Calculations on trigonal AgBiP$_{2}$Se$_{6}$ (space group P312) with r2SCAN yield an ε$_{∞}$ (r2SCAN) of 6.83.

With r2SCAN+rVV10, we obtain for trigonal ZnGe$_{2}$As$_{2}$S$_{2}$ (space group P$\bar{3}$m1) a crystal density of 4.62 g/cm^3, an energy relative to competing phases of 73 meV per atom and an E$_{coh}$ per atom of 3.48 eV per atom.

With r2SCAN, averaged at 300 K, we obtain for tetragonal Sc$_{2}$Pt$_{2}$SnTe (space group P$\bar{4}$m2) a ⟨m$_{h}$*⟩ of 0.45 m_e.

With r2SCAN+rVV10, we obtain for Li3YBr4Cl2 (space group C2) a magnetization M of 0.00 μ_B/atom.

With PBEsol, fully quasi-harmonic, we obtain for hexagonal YCuSi (space group P6$_{3}$/mmc) an average linear CTE at 300 K from full quasi-harmonic PBEsol calculations of 9.2 ×10⁻⁶ K⁻¹.

With r2SCAN with the coupling to phonons, we obtain for Li2MgB2 (space group P-6m2) an electronic heat capacity coefficient γ$_{el}$ (r2SCAN functional) of 3.44 mJ/(mol K²).

With HSE06, we obtain for NaPb2IO6 (space group Fm-3m) (remark: without LO-TO splitting) a top zone-centre optical mode of 784 cm⁻¹.

With r2SCAN, we obtain for cubic PdSeS (space group P2$_{1}$3) (wavelength: 633, thickness: 10) a lowest of the three principal plasma energies of 3.44 eV, a spectral width of the transparent region above the lowest plasmon frequency of 0.00 eV, a reflectance (633 nm) of 30 %, a −ε$_{1}$/ε$_{2}$ at 633 nm of 0.00, a lightness index L* of 69 and an a* (CIE 1976 L*a*b*) of -7.

Calculations on tetragonal Pd$_{2}$Cd$_{2}$In (space group P4/mbm) with r2SCAN yield an average volume per atom of 19.0 Å^3/atom.

Calculations on orthorhombic Ag$_{3}$CuS$_{2}$ (space group Pmmn) with r2SCAN yield a crystal density of 6.17 g/cm^3, an energy relative to competing phases of 27 meV per atom and an E$_{coh}$ per atom of 3.20 eV per atom. Experimentally, Ag3CuS2 (jalpaite, I41/amd) has a density of 6.76 g/cm³.

Calculations on trigonal BaZr$_{2}$P$_{3}$ (space group P$\bar{3}$m1) with PBEsol with the coupling to phonons yield a γ of 6.15 mJ/(mol K²).

Calculations on tetragonal SrIn$_{3}$Pb (space group I$\bar{4}$m2) with PBEsol yield a magnetization M of 0.00 μ_B/atom.